KTlNbCl6 (space group P-31c, #163); r2SCAN+rVV10 shifted to the HSE06 gap; computed absorption threshold measured from the band-gap energy: 0.10 eV; direct optical absorption onset E_onset at 10 μm⁻¹: 1.65 eV; absorption coefficient at 589 nm from direct transitions: 0.022 per μm; theoretical maximum power conversion efficiency of a 0.5 μm thick solar cell from direct absorption: 12.8 %
Mn2SnS4 (space group Cmmm); r2SCAN shifted to the HSE06 gap; computed absorption threshold measured from the band-gap energy: 1.04 eV; direct optical absorption onset E_onset at 10 μm⁻¹: 3.38 eV; absorption coefficient at 589 nm from direct transitions: 0.14 per μm; theoretical maximum power conversion efficiency of a 0.5 μm thick solar cell from direct absorption: 8.0 %
HfH2S (space group R3m); r2SCAN shifted to the HSE06 gap; computed absorption threshold measured from the band-gap energy: 0.13 eV; direct optical absorption onset E_onset at 10 μm⁻¹: 1.25 eV; absorption coefficient at 589 nm from direct transitions: 25 per μm; theoretical maximum power conversion efficiency of a 0.5 μm thick solar cell from direct absorption: 28.6 %
Cs3LaNp2Te6 (space group C2/m, #12); r2SCAN+rVV10 shifted to the HSE06 gap; computed absorption threshold measured from the band-gap energy: 0.18 eV; direct optical absorption onset E_onset at 10 μm⁻¹: 2.24 eV; absorption coefficient at 589 nm from direct transitions: 5.4 per μm; theoretical maximum power conversion efficiency of a 0.5 μm thick solar cell from direct absorption: 21.0 %
Ra2MoF8 (space group C2/m); r2SCAN+U shifted to the HSE06 gap; computed absorption threshold measured from the band-gap energy: 3.27 eV; direct optical absorption onset E_onset at 10 μm⁻¹: 5.64 eV; absorption coefficient at 589 nm from direct transitions: 0.00 per μm; theoretical maximum power conversion efficiency of a 0.5 μm thick solar cell from direct absorption: 0.2 %
Ba2CaAl2As4 (space group C2/m, #12); r2SCAN+rVV10 shifted to the HSE06 gap; computed absorption threshold measured from the band-gap energy: 0.51 eV; direct optical absorption onset E_onset at 10 μm⁻¹: 2.22 eV; absorption coefficient at 589 nm from direct transitions: 5.4 per μm; theoretical maximum power conversion efficiency of a 0.5 μm thick solar cell from direct absorption: 19.2 %
Cs4Y3NpSe8 (space group R-3m, #166); r2SCAN+rVV10 shifted to the HSE06 gap; computed absorption threshold measured from the band-gap energy: 0.15 eV; direct optical absorption onset E_onset at 10 μm⁻¹: 3.83 eV; absorption coefficient at 589 nm from direct transitions: 2.1 per μm; theoretical maximum power conversion efficiency of a 0.5 μm thick solar cell from direct absorption: 22.3 %
ordered Ba0.5Ca0.5Te (space group P63/mmc, #194); r2SCAN+rVV10 shifted to the HSE06 gap; computed absorption threshold measured from the band-gap energy: 0.83 eV; direct optical absorption onset E_onset at 10 μm⁻¹: 3.06 eV; absorption coefficient at 589 nm from direct transitions: 0.00 per μm; theoretical maximum power conversion efficiency of a 0.5 μm thick solar cell from direct absorption: 4.1 %